Computed values

Within r2SCAN, Al4Ga5Zn in C2/m is found to have a mean atomic volume of 17.8 Å3/atom.